Computed values

Within r2SCAN ΔSCF on r2SCAN+rVV10 geometries, a surface Mo atom (bonded to H, O and 10 Mo; 1.1 Å below the adsorbate-free surface's top heavy atom) beside intact adsorbed SiHMe3 on Mo(110), with half a layer of O in threefold hollows (2×1) (coverage 0.89 per nm²) (remark: its lab check passed, but had no case like this; at best metastable, as a reacted form is lower) is found to have a Mo 3d5/2 binding energy (referenced to the Fermi level, calibrated to one measured line) of 228.09 eV, a XPS chemical shift of Mo 3d5/2 from the substrate component of 0.19 eV, an initial-state Mo 3d5/2 chemical shift referenced to the substrate signal of 0.33 eV and a Mo 3d5/2 final-state shift vs. the substrate line of -0.14 eV.